Computed values

Crystal & Symmetry & System & Method & Remark & Change in the rigid work of separation per Al atom (from the pure crystal's) [eV] & Peak traction (in rigid separation, estimated at PBEsol's peak opening) [GPa] & Relative change in the peak traction (from the pure crystal's, estimated at PBEsol's peak opening) [%] \\
\hline
Co & No. 194 & cleavage along a (0001) plane doped with Al at Co sites, 4.78 Al per nm² or 1 per 4 primitive cells of the plane, neutral cell, cut between atomic planes 1.98 Å apart & r2SCAN on rescaled PBEsol geometries & not checked against measurements & -0.52 & 32.4 & -6.7 \\